First-principles data

We ran r2SCAN on trigonal Co2 Ga3(011̄2) in No. 164 and found that its surface energy is 1.56 J/m². We ran r2SCAN on the (101) surface of Sr5Ga6O14 in P21/c and found that its surface energy is 0.95 J/m². When hexagonal La1 Pd1 Tl1 in No. 189 is calculated with r2SCAN, the density is 10.11 g/cm³, the energy above competing phases is -33 meV/atom, the cohesive energy is 4.12 eV/atom and the states at Fermi level is 0.71 per eV per atom. We ran the study of doping limits (r²SCAN+rVV10, against HSE06's band edges) on BaB2S4 in Cc and found that its n-type doping limit below the conduction-band bottom is 0.81 eV. We ran HSE06 on CsSbTeO6 in Imma and found that its magnetic moment is 0.00 μB per atom. We ran band alignment (HSE06, as a correction to r²SCAN+rVV10) on tetragonal Cd4 S1 Se1 Te2(110) in No. 82 (against: CdTe) and found that its barrier for electrons from CdTe by HSE06 is -0.28 eV, its barrier for holes from CdTe by HSE06 is 0.25 eV and its limiting barrier from CdTe by HSE06 is -0.28 eV. When Mn7InN2 in P4/mmm is calculated with r2SCAN, the density is 6.72 g/cm³, the energy above competing phases is 1 meV/atom, the cohesive energy is 3.78 eV/atom and the states at Fermi level is 0.53 per eV per atom. When anti-CdI2-type dititanium monoxide is calculated with r²SCAN+D4, the bulk modulus is 200 GPa.